Calculated properties

[DFT (r2SCAN)] RbCON4H [P-1], (001) surface, ending in O over C: direction-averaged surface stress (tensile positive) = 0.0 N/m
[DFT (r2SCAN)] Sc9Te2 [Cmc2_1, no. 36], (010) facet, terminated by Sc over Sc (out of 3 Sc), 2 Sc (out of 3 Sc) and Sc: direction-averaged surface stress (tensile positive) = 0.9 N/m
[r²SCAN+rVV10] Sb2Te3 [C2/m], (20-1) surface, ending in Te over Sb: direction-averaged surface stress (tensile positive) = -0.1 N/m
[DFT (r2SCAN)] RhSiTe [P21/c], (001) surface, ending in Te over Si: direction-averaged surface stress (tensile positive) = 0.1 N/m
[DFT (r2SCAN)] Ga2Ru [Fddd, no. 70], (001) facet, terminated by Ga2Ru over Ga2Ru: direction-averaged surface stress (tensile positive) = 4.8 N/m
[r²SCAN+rVV10] RhNi2Te6 [P-31m, no. 162], (10-12) facet, terminated by half a plane of Te over Ni, 2 Te and Rh: direction-averaged surface stress (tensile positive) = -0.1 N/m
[DFT (r2SCAN)] In5IrYb [P4/mmm, no. 123], (100) facet, terminated by half a plane of In over YbIrIn2: direction-averaged surface stress (tensile positive) = 1.2 N/m
[DFT (r2SCAN)] Pd3Ca2Ge [R-3m, no. 166], (10-11) facet, terminated by half a plane of Pd over Ca: direction-averaged surface stress (tensile positive) = 2.2 N/m
[DFT (r2SCAN)] C40 tantalum disilicide [P6_422, no. 181], (0001) facet, terminated by TaSi2 over TaSi2: direction-averaged surface stress (tensile positive) = 4.0 N/m
[DFT (r2SCAN)] NaCl-type thulium arsenide, (110) facet, terminated by half a plane of TmAs over TmAs: direction-averaged surface stress (tensile positive) = 0.7 N/m
[DFT (r2SCAN)] BaSrZn2Sn2 [P-3m1], (0001) surface, ending in half a plane of Ba over ZnSn: direction-averaged surface stress (tensile positive) = -0.1 N/m
[DFT (r2SCAN)] ScYN2 [R-3m, no. 166], (10-17) facet, terminated by half a plane of Y over N: direction-averaged surface stress (tensile positive) = 1.3 N/m
[DFT (r2SCAN)] Ge3Se2S [C2/m, no. 12], (10-1) facet, terminated by Ge3Se2S over Ge3Se2S: direction-averaged surface stress (tensile positive) = -0.9 N/m
[r²SCAN+rVV10] L-antimony(III) oxyfluoride [Pnma, no. 62], (001) facet, terminated by Sb over O: direction-averaged surface stress (tensile positive) = 0.0 N/m
[DFT (r2SCAN)] Hg2P3Cl [C2/c], (11-1) surface, ending in Hg over Cl: direction-averaged surface stress (tensile positive) = 0.5 N/m
[DFT (r2SCAN)] CrTiAs2 [P-3m1, no. 164], (10-10) facet, terminated by As over Ti: direction-averaged surface stress (tensile positive) = 0.5 N/m
[DFT (r2SCAN)] ScRu2 [P63/mmc], (0001) surface, ending in half a plane of Ru over Sc: direction-averaged surface stress (tensile positive) = 1.3 N/m
[DFT (r2SCAN)] Ruddlesden-Popper CoSr2O4, (101) facet, terminated by half a plane of O over Sr: direction-averaged surface stress (tensile positive) = 1.1 N/m
[DFT (r2SCAN)] V3GeN [Cmcm], (010) surface, ending in Ge over 2 V: direction-averaged surface stress (tensile positive) = 1.6 N/m
[r²SCAN+rVV10] Sn3PbTe4 [Pm-3m, no. 221], (110) facet, terminated by half a plane of Sn2Te2 over PbSnTe2: direction-averaged surface stress (tensile positive) = 0.0 N/m
[DFT (r2SCAN)] cubic double perovskite OsBa2NaO6, (100) facet, terminated by half a plane of Ba over O: direction-averaged surface stress (tensile positive) = -0.6 N/m
[DFT (r2SCAN)] Pd2Ca3 [R-3, no. 148], (10-10) facet, terminated by Ca2Pd over Pd: direction-averaged surface stress (tensile positive) = 0.4 N/m
[DFT (r2SCAN)] CdAg2SiSe2S2 [C2, no. 5], (100) facet, terminated by half a plane of Ag over Se: direction-averaged surface stress (tensile positive) = -0.1 N/m
[r²SCAN+rVV10] potassium hexabromoselenate [P4/mnc, no. 128], (100) facet, terminated by half a plane of Br over half a plane of Br and K2SeBr2: direction-averaged surface stress (tensile positive) = 0.1 N/m
[DFT (r2SCAN)] magnesium sesquicarbide [Pnnm, no. 58], (011) facet, terminated by Mg over C: direction-averaged surface stress (tensile positive) = -1.2 N/m
[DFT (r2SCAN)] Zr3SiC [Cmcm, no. 63], (010) facet, terminated by half a plane of Si over 2 Zr: direction-averaged surface stress (tensile positive) = 0.4 N/m
[DFT (r2SCAN)] FeMgY2C [P4/mmm, no. 123], (001) facet, terminated by half a plane of MgFe over Y2C: direction-averaged surface stress (tensile positive) = 1.8 N/m
[DFT (r2SCAN)] In5Y3 [Cmcm, no. 63], (110) facet, terminated by In over In and 2 Y: direction-averaged surface stress (tensile positive) = 0.8 N/m
[DFT (r2SCAN)] ZnAgNiLa2 [P2_1/m, no. 11], (100) facet, terminated by Zn over Ag: direction-averaged surface stress (tensile positive) = 0.3 N/m
[DFT (r2SCAN)] NiZr2P [P2_1/m, no. 11], (10-1) facet, terminated by 2 Zr over NiP: direction-averaged surface stress (tensile positive) = 1.5 N/m
[DFT (r2SCAN)] eta-Ti3N2 [R-3m, no. 166], (01-12) facet, terminated by Ti over N, Ti and N: direction-averaged surface stress (tensile positive) = 1.3 N/m
[r²SCAN+U] paraelectric hexagonal yttrium manganite, (11-20) facet, terminated by YMnO3 over YMnO3: direction-averaged surface stress (tensile positive) = -0.3 N/m